[DFT-PBE] TaTiS₄, 2D sheet: work function = 5.98 eV
[SCAN] Sc2TaNbRu4Si4 [Pm], +2.25% shear strain between [001] and [100]: density of states within about 0.4 eV of the Fermi level = 0.474 states/eV per atom
[DFT-r2SCAN] tetragonal MgF₂, external pressure of 10 GPa: lattice constant a = 4.480 Å, lattice constant c = 2.969 Å, density = 3.472 g/cm³, mean distance to the nearest neighbour = 1.912 Å, shortest distance from Mg to its first shell of neighbours = 1.912 Å, longest distance from Mg to its first shell of neighbours = 1.944 Å [experimental value: MgF2 (sellaite, P42/mnm) at ambient pressure: density = 3.177 g/cm³ (X-ray); MgF2 (tetragonal, P42/mnm) at ambient pressure: a = 4.621 Å]
[PBE+D3] InBNP [P3m1]: formation energy = -0.18 eV per atom